Formula; Symmetry; Functional; Result
C14H9ClN4O5S; P-1, No. 2; r2SCAN+rVV10; "N 2p orbital occupancy per atom 2.7; occupied N 2p band centre relative to the VBM -7.19 eV; S 3p orbital occupancy per atom 4.3; occupied S 3p band centre relative to the VBM -1.23 eV; Cl 3p orbital occupancy per atom 5.0; occupied Cl 3p band centre relative to the VBM -3.57 eV"
C13H9CuN3O3S2; P-1, No. 2; r2SCAN+rVV10; "Cu 3d orbital occupancy per atom 9.3; occupied Cu 3d band centre relative to the VBM -2.58 eV; C 2p orbital occupancy per atom 2.7; occupied C 2p band centre relative to the VBM -5.17 eV; O 2p orbital occupancy per atom 4.9; occupied O 2p band centre relative to the VBM -3.45 eV"
melilite-type MnEu2Si2O7; -; r2SCAN+U; "Eu 5d orbital occupancy per atom 0.7; occupied Eu 5d band centre relative to the VBM -6.72 eV; Eu 4f orbital occupancy per atom 7.0; occupied Eu 4f band centre relative to the VBM -0.08 eV; Mn 3d orbital occupancy per atom 5.2; occupied Mn 3d band centre relative to the VBM -4.95 eV"
ZnPd3Ba3; C2/m, No. 12; DFT-r2SCAN; "Ba 5p orbital occupancy per atom 6.0; occupied Ba 5p band centre relative to E_F -13.97 eV; Pd 4d orbital occupancy per atom 9.7; occupied Pd 4d band centre relative to E_F -2.67 eV; Zn 3d orbital occupancy per atom 10; occupied Zn 3d band centre relative to E_F -7.29 eV"
Pb7PoBr12; R-3, No. 148; r2SCAN+rVV10; "Pb 6s orbital occupancy per atom 2.0; occupied Pb 6s band centre relative to the VBM -6.87 eV; Pb 6p orbital occupancy per atom 1.4; Po 6p orbital occupancy per atom 4.4; occupied Po 6p band centre relative to the VBM -1.04 eV; Br 4p orbital occupancy per atom 5.4"
ZnLuFrTe3; Cmcm, No. 63; r2SCAN+rVV10; "Lu 5d orbital occupancy per atom 2.0; Lu 4f orbital occupancy per atom 14; occupied Lu 4f band centre relative to the VBM -5.11 eV; Zn 3d orbital occupancy per atom 10; occupied Zn 3d band centre relative to the VBM -7.02 eV; Te 5s orbital occupancy per atom 1.8"
CaMgNi4; F-43m; DFT-r2SCAN; "Ni 3d orbital occupancy per atom 9.0; occupied Ni 3d band centre relative to E_F -1.78 eV"
Ca3Te2Se; Immm, No. 71; r2SCAN+rVV10; "Te 5s orbital occupancy per atom 1.8; occupied Te 5s band centre relative to the VBM -10.13 eV; Te 5p orbital occupancy per atom 5.4; occupied Te 5p band centre relative to the VBM -1.67 eV; Se 4p orbital occupancy per atom 5.4; occupied Se 4p band centre relative to the VBM -2.03 eV"
GaMn3Ti4; Pmmm, No. 47; DFT-r2SCAN; "Ga 4p orbital occupancy per atom 2.7; occupied Ga 4p band centre relative to E_F -2.81 eV"
Au2Pd9Y; P4/mmm, No. 123; DFT-r2SCAN; "Y 4d orbital occupancy per atom 1.9; occupied Y 4d band centre relative to E_F -2.79 eV; Pd 4d orbital occupancy per atom 9.3; occupied Pd 4d band centre relative to E_F -2.34 eV; Au 5d orbital occupancy per atom 9.7; occupied Au 5d band centre relative to E_F -4.00 eV"
ZnRhCoV; P4mm, No. 99; DFT-r2SCAN; "Zn 3d orbital occupancy per atom 10; occupied Zn 3d band centre relative to E_F -7.31 eV"
LaC2IO6; C2/c; DFT-r2SCAN; "La 5d orbital occupancy per atom 1.0; occupied La 5d band centre relative to the VBM -4.37 eV; La 4f orbital occupancy per atom 0.2; occupied La 4f band centre relative to the VBM -2.95 eV; C 2p orbital occupancy per atom 1.4; occupied C 2p band centre relative to the VBM -6.30 eV"
AlNiCa; Pbcm, No. 57; DFT-r2SCAN; "Ni 3d orbital occupancy per atom 9.0; occupied Ni 3d band centre relative to E_F -1.81 eV; Al 3p orbital occupancy per atom 2.8; occupied Al 3p band centre relative to E_F -2.80 eV"
Y5ScRu6; Immm; DFT-r2SCAN; "Y 4d orbital occupancy per atom 2.1; occupied Y 4d band centre relative to E_F -1.83 eV; Sc 3d orbital occupancy per atom 1.7; occupied Sc 3d band centre relative to E_F -1.58 eV; Ru 4d orbital occupancy per atom 7.5; occupied Ru 4d band centre relative to E_F -1.43 eV"
Ru6ScAs4; P-6m2, No. 187; DFT-r2SCAN; "As 4p orbital occupancy per atom 3.4; occupied As 4p band centre relative to E_F -4.92 eV"
Ni3Hf2P3; Pnma, No. 62; DFT-r2SCAN; "Hf 5d orbital occupancy per atom 3.2; occupied Hf 5d band centre relative to E_F -3.67 eV; Ni 3d orbital occupancy per atom 8.8; occupied Ni 3d band centre relative to E_F -2.66 eV; P 3p orbital occupancy per atom 3.8; occupied P 3p band centre relative to E_F -5.08 eV"